Computed values

With PBE0-D3(BJ) on r²SCAN+rVV10 geometries, we obtain for one Ne atom in amorphous phase of AlN (one amorphous cell, at its Al5N5 ring bottleneck, nearest atom 1.32 Å from the center in the gas-free matrix, minimum penetrant–matrix distance Ne–N 2.22 Å) (remark: not checked against measurements; a learned potential made the glass; bonds of the glass change) an activation energy for permeation, from the gas phase to the top of the easiest path through the glass of 3.75 eV and a percolation barrier for diffusion through the glass, measured from the deepest site of 2.61 eV. Calculations on one H2 molecule in amorphous phase of MgSiO3 (at the bottleneck of one cell, ring of 2 Mg, 2 Si and 4 O atoms, centered 1.8 Å from the nearest atom of the unperturbed glass, shortest H–Mg distance 1.86 Å) with r²SCAN on r²SCAN+rVV10 geometries (remark: not checked against measurements; a learned potential made the glass; a lower path may be missing) yield an activation energy for permeation, from the gas phase to the top of the easiest path through the glass of 1.57 eV and a percolation barrier for diffusion through the glass, measured from the deepest site of 1.59 eV. With PBE0-D3(BJ) on r²SCAN+rVV10 geometries, we obtain for one triplet O2 molecule in organosilicate glass (SiCOH) with CH3/Si = 1 (Si22C22O33H66 model) (at the bottleneck in one periodic cell, closest contact 2.43 Å between O of the gas and H of the glass, opening centred 2.02 Å from the nearest atom of the undisturbed structure) (remark: not checked against measurements; the glass is a bond-switching model; the search can miss sites where the gas takes an electron or reacts; a lower path may be missing) an activation energy for permeation, from the gas phase to the top of the easiest path through the glass of 0.21 eV and a percolation barrier for diffusion through the glass, measured from the deepest site of 0.37 eV. Calculations on one Ar atom in amorphous GeS2 with r²SCAN+rVV10 (remark: not checked against measurements; a learned potential made the glass; in some cells the top is approximate, as no saddle converged, or what the saddle joins is unconfirmed, or the barrier is only a lower bound for its path) yield an energy barrier for permeation from the gas phase to the highest saddle point on the most favourable path through the glass, median across 5 simulation cells of 0.56 eV, an E_perm incl. ZPE (top of easiest path through the glass vs. free gas, median of 5 cells) of 0.58 eV, a median of ETS − E_min for diffusion over 5 cells (TS: highest point of the easiest path through the glass, min: lowest-energy site) of 0.78 eV and a diffusion barrier including zero-point energy, from the lowest-energy site to the top of the easiest path through the glass (median over 5 cells) of 0.79 eV.